{"formula": "Ru4Rh3", "sg": "P63/m", "case": "neutral Ru vacancy (next to 5 Rh and 7 Ru), 28-atom cell", "xc": "PBEsol", "N(E) within ~0.4 eV of EF [states/eV per atom]": 1.041}